Calculated properties

r2SCAN gives YSeF in P63/mmc a hole mass (harmonic mean over directions) of 0.495 m_e.
HSE06 gives ordered ZnSn₀.₇₅Si₀.₂₅P₂ in C2, No. 5 (+2.4% biaxial strain in the (001) plane, other dimensions held) a theoretical smallest direct gap of 1.701 eV, an energy relative to the unstrained cell of 13.50 meV/atom and a mean in-plane stress, positive in tension of 4.064 GPa.